Simulation summary

r²SCAN predicts that a neutral Cu vacancy (VCu) in Cu2 Hf1 Sc3 (P4/mmm, #123) (24-atom supercell, referenced to the pure elements) has a formation enthalpy of 1.27 eV.
SevenNet-l3i5 (machine-learned potential) gives a neutral Cd vacancy (VCd) (next to 4 Se) in Cd5 Mg1 S2 Se4 (R3, #146) (24-atom supercell, referenced to the pure elements) a formation enthalpy of 3.01 eV.